Compound	Method	Remark	Result
a-Ga0.6Ti0.4O1.46N0.16/4H-SiC gate stack	r2SCAN with hybrid band edges	a learned potential made the glass	hole barrier height 1.842 eV
WSi2 contact to CdS(000-1)	r²SCAN	-	energy per unit interface area 1.63 J/m^2
Sr3Ni–a-SiO2 interface	r²SCAN	a learned potential made the glass	EWF 2.850 eV; Φm,vac (separated metal slab) 2.498 eV
Ir(111) on ZrO2(001) (tetragonal zirconia structure)	r2SCAN+rVV10	-	interface spacing 1.99 Å
Ni(001) coating on Sn-ended CaSnO3(010)	r2SCAN+rVV10 with HSE06 band edges	-	barrier height ΦBn 1.43 eV
MoPt2Si3 contact to 3C-SiC(100)	r2SCAN with HSE06 band edges	this method failed its lab check	barrier height ΦBn 0.43 eV; barrier height ΦBp 1.79 eV
Fm-3m Na2Te(110) on F-43m BN(110)	r2SCAN+rVV10	-	work of separation W_sep 0.55 J/m^2; smallest cross-interface atomic separation 2.45 Å; dipole potential step across the interface -1.14 eV
Cu(001) coating on Ta2C(01−12)	r2SCAN+rVV10	-	work of separation W_sep 3.54 J/m^2; work of adhesion (capped at twice the metal surface energy) 3.54 J/m^2; θc 41 °; interface spacing 1.73 Å
I4_1/amd TaBO4(100)/Fm-3m ZrO2(111) junction	r2SCAN+rVV10 with HSE06 band edges	-	band offset VBM(film) − VBM(substrate) 0.21 eV; band offset CBM(film) − CBM(substrate) 0.50 eV
Pm-3m NbIr3(110) on P63/mmc InSe(0001)	r2SCAN+rVV10	-	smallest cross-interface atomic separation 2.46 Å; dipole potential step across the interface 0.14 eV
P-4m2 AlInAs2(001) [zincblende (100)] on I-42d ZnSnAs2(100), fit 3	HSE06	not checked against measurements	band offset VBM(film) − VBM(substrate) -0.35 eV; band offset CBM(film) − CBM(substrate) 0.40 eV
Nb2AlC contact to InGaAs2(001)	r²SCAN	-	energy per unit interface area 0.65 J/m^2